The band of the umbrella of CH3 bonded to C (mixed with the bend of CH bonded to two C and O; 5 modes per cell) at the reacting site after the step O-SiMe3* + [AlMe2(OiPr)]2 → O-Al2Me3(OiPr)2* + SiMe4 (earlier: SiMe3(NMe2) binds at O-H and loses NMe2 as HNMe2) on Q³ α-cristobalite SiO2(101) surface (4.9 SiOH nm⁻²) (cell area 1.6 nm²) was studied in rev-vdW-DF2 (remark: such values missed their lab check in r2SCAN+rVV10; the product may have lower forms), where its intensity-weighted band centre (harmonic) equals 1360 cm-1.